DFT results

Formula & System & Theory & Remark & Bare-surface work function Φ$_{0}$ [eV] \\
\hline
bare Al(111) surface & ordered monolayer of the alcohol C8H18O (R-OH → RO* + ½ H2, R = octyl), coverage 4.84 molecules nm⁻², 1 per surface cell & BEEF-vdW on rev-vdW-DF2 geometries & not checked against measurements & 4.32 \\
bare Pt(111) & ordered monolayer of the phosphonic acid C11H25O4P (R-PO(OH)2 → RPO3H* + ½ H2, R = 11-hydroxyundecyl), 4.28 molecules per nm², 2 per cell & optB88-vdW on rev-vdW-DF2 geometries & not checked against measurements; noisy by about 0.05 eV & 6.00 \\
bare Ir(111) & ordered monolayer of the sulfonic acid C12H26O3S (R-SO3H → RSO3* + ½ H2, R = dodecyl), 3.93 molecules per nm², 1 per cell & r2SCAN+rVV10 on rev-vdW-DF2 geometries & not checked against measurements & 5.63 \\
bare (110)-oriented RuAl surface & ordered monolayer of the alcohol C18H38O (R-OH → RO* + ½ H2, R = octadecyl), coverage 3.99 molecules nm⁻², 1 per surface cell & optB88-vdW on rev-vdW-DF2 geometries & not checked against measurements; r2SCAN+rVV10's magnetism here may be an artefact; noisy by about 0.05 eV & 4.91 \\
bare Ti(0001) & ordered monolayer of the thiol C6H6S (R-SH → RS* + ½ H2, R = phenyl), 3.85 molecules per nm², 2 per cell & BEEF-vdW on rev-vdW-DF2 geometries & not checked against measurements; r2SCAN+rVV10's magnetism here may be an artefact & 4.53 \\
bare Au(111) surface & ordered monolayer of the amine C12H27N (R-NH2 → RNH2*, R = dodecyl), coverage 5.49 molecules nm⁻², 2 per surface cell & optB88-vdW on rev-vdW-DF2 geometries & not checked against measurements; noisy by about 0.05 eV; without the herringbone reconstruction & 5.49 \\
bare Cu(110) surface & ordered monolayer of the carboxylic acid C9H18O2 (R-COOH → RCOO* + ½ H2, R = octyl), coverage 3.72 molecules nm⁻², 1 per surface cell & rev-vdW-DF2 & not checked against measurements & 4.73 \\
bare Ag(111) surface & ordered monolayer of the carboxylic acid C11H5F17O2 (R-COOH → RCOO* + ½ H2, R = 1H,1H,2H,2H-perfluorodecyl), coverage 2.78 molecules nm⁻², 1 per surface cell & optB88-vdW on rev-vdW-DF2 geometries & not checked against measurements; noisy by about 0.05 eV & 4.79 \\
Ta-terminated (0001) face of θ-TaN & ordered monolayer of the phosphonic acid C4H11O3P (R-PO(OH)2 → RPO3H* + ½ H2, R = butyl), coverage 3.36 molecules nm⁻², 1 per surface cell & rev-vdW-DF2 & not checked against measurements & 5.27 \\